DFT results

HSE06 predicts that the Mg-Li pair (Mg_Hf–Liᵢ) in m-hafnium dioxide (charge 0, spin 1/2, about C1 symmetry, nucleus: Mg with 6 O at 2.01 to 2.27 Å and 1 Li at 2.35 Å, part of the defect, 2.26 Å from the atom with the most spin) (remark: this charge is never the stable one; the isotropic part lacks core polarization) has an isotropic hyperfine constant a(²⁵Mg) of 1.59 MHz and an axial component b of the ²⁵Mg hyperfine tensor (A∥ = A_iso + 2b) of -0.23 MHz.